When intact adsorbed SiF2 on α-cristobalite SiO<sub>2</sub>(101) surface with 4.9 single silanol groups per nm² (coverage 0.61 per nm²) is calculated with r2SCAN on r2SCAN+rVV10 geometries (remark: at best metastable, as a reacted form is lower), the ΔVL on adsorption with respect to the adsorbate-free substrate is 0.18 eV.